DFT results

(100)-oriented Al2 In1 Sb3 surface [Amm2] by r²SCAN+rVV10 → surface energy 0.62 J/m2
Ge1 Pb1 Te2 [R3m] by r2SCAN → magnetic moment 0.00 μB/atom
BaSn2O5 [Pbam] by QSGW → theoretical band gap 5.03 eV
Lu2 O2 Te1 [P-3m1], carriers: electrons, per-atom: 0.02 by r2SCAN → superconducting temperature with 0.02 electrons per atom in r2SCAN 6.3 K, superconducting temperature by anisotropic theory with 0.02 electrons per atom in r2SCAN 6.3 K, electron-phonon coupling λ with 0.02 electrons per atom in r2SCAN 0.64, logarithmic mean energy of the phonons that couple with 0.02 electrons per atom in r2SCAN 21.9 meV
Co1 Li1 O4 Si1 [Imma] by HSE06 → lattice thermal conductivity along a at 300 K by the Boltzmann equation in HSE06 54.30 W/(m K), lattice thermal conductivity along b at 300 K by the Boltzmann equation in HSE06 53.36 W/(m K), lattice thermal conductivity along c at 300 K by the Boltzmann equation in HSE06 54.77 W/(m K), free path beyond which half of the heat is carried at 300 K by the Boltzmann equation in HSE06 119.3 nm, mean lattice thermal conductivity with one isotope of each element at 300 K by the Boltzmann equation in HSE06 55.30 W/(m K), share of the heat-carrying phonons' scattering that is by four-phonon collisions at 300 K by the Boltzmann equation in HSE06 1.7 %
(120)-oriented Cs1 O3 Ta1 surface [Pbcm] by r2SCAN → surface energy 0.25 J/m2
Al1 In1 Se3 [Cmc2_1] by rev-vdW-DF2 → density 4.84 g/cm³, energy above competing phases 13 meV/atom
C4 Ta1 Ti2 V1 [R-3m], spin polarization neglected by r2SCAN → formation energy -0.82 eV/atom
Se8S [C2], (100) surface by r²SCAN+rVV10 → ionization potential 5.29 eV
B2 Be2 O5 [C2] by r2SCAN → volume 6.9 Å³/atom
K3 N3 Re1 [P6_3/m] by HSE06 → theoretical least direct gap 1.20 eV, theoretical band gap with spin-orbit coupling 1.19 eV
Ag3 Te3 Y1 [R3m] by r²SCAN+rVV10 → theoretical least direct gap 0.59 eV
(101)-oriented Ga1 Mg2 surface [Pnma] by r2SCAN → surface energy 0.78 J/m2
PrPd2In [Fm-3m] by r²SCAN+rVV10 → ratio of the second-greatest to the greatest of the three principal plasma energies 1, share of sunlight that a flat surface absorbs 35 %, plasmonic quality −ε1/ε2 at 800 nm 2.60, reflectance at 800 nm 83 %, contrast of the reflectance between polarisations at 800 nm 0 points
AgCu2AsS4 [I-42m] by HSE06 → theoretical band gap 1.46 eV
Hf2 Os1 Rh1 [Fm-3m] by r2SCAN → magnetic moment 0.00 μB/atom
Ti3TaFe2NiIrAs4 [Pmm2] by r²SCAN with the gap of HSE06, with independent particles → film's extinction coefficient k at 365 nm 2.75, film's refractive index n at 365 nm 3.99
Co1 Ga2 Ge1 Ni2 [Amm2] by r2SCAN → volume 13.7 Å³/atom
Ac2 H1 O2 P1 [Cm] by r²SCAN+D4 → bulk modulus 87 GPa
Be2 Ge2 Ti3 [Immm] by r2SCAN → formation energy -0.53 eV/atom
Ba2 Mg1 Sb3 Y1 [P6_3/mmc] by r2SCAN → magnetic moment 0.00 μB/atom
(331)-oriented As1 Cu1 Li1 surface [F-43m] by PBEsol → surface energy 0.91 J/m2
As1 Cd2 Sb1 [Pca2_1], temperature: 600, bands: hse06, carriers: holes, doping: 19 by AMSET without the carriers' screening of phonons (r²SCAN's bands fitted to HSE06's, with spin-orbit coupling) → mobility of holes at 600 K by AMSET 98 cm²/(V s), mobility of holes at 600 K by AMSET along the second-best axis 62 cm²/(V s), share of polar phonons in the pure crystal's scattering of holes at 600 K 98 %, rate at which polar phonons scatter holes in the pure crystal at 600 K 55.8 per ps, mobility with 10¹⁹ holes per cm³ at 600 K by AMSET 85 cm²/(V s), conductivity with 10¹⁹ holes per cm³ at 600 K by AMSET 138 S/cm
Hg1 S2 [Pnnm] by r2SCAN → formation energy -0.04 eV/atom
Cs1 Li1 Te3 Zn2 [P4_2/mmc] by DD-r²SCANH with spin-orbit coupling → excess of the least direct gap over the band gap by DD-r2SCANH 0.20 eV
In1 S3 Zr1 [P-3m1] by rev-vdW-DF2 → density 4.19 g/cm³, energy above competing phases 25 meV/atom
Mo1 N2 Zr2 [I4/mmm] by PBEsol → bulk modulus 269 GPa
Ge1 Li1 [P4/mmm] by r²SCAN, from the optical spectrum → plasma energy of the free electrons 9.63 eV
B1 C5 Ca1 [Amm2] by PBEsol → density 2.45 g/cm³, energy above competing phases -24 meV/atom, states at Fermi level 0.21 per eV per atom
N3 Sc2 Ti1 [P-3m1], double counting: following, bands: r2scan, kelvin: 600, wavelength: 633 by r²SCAN+DMFT at 600 K with no U on the anions → paramagnet's gap in DMFT's optics 0.0 eV, reflectance at 633 nm by DMFT 16 %, absorption coefficient at 633 nm by DMFT 17.1 per μm, weight of the conductivity under 0.5 eV by DMFT, as a share of the bands' 102 %, solar absorptance of a metal's flat surface by DMFT 55 %, daylight transmittance of a 10 nm film by DMFT 73 %
Bi1 Na1 Pb1 Te3 [Imm2] by r2SCAN → density 6.79 g/cm³, energy above competing phases 19 meV/atom, cohesive energy 2.75 eV/atom
Ac1 Al2 La1 O6 [P4/mmm] by HSE06 → formation energy -3.42 eV/atom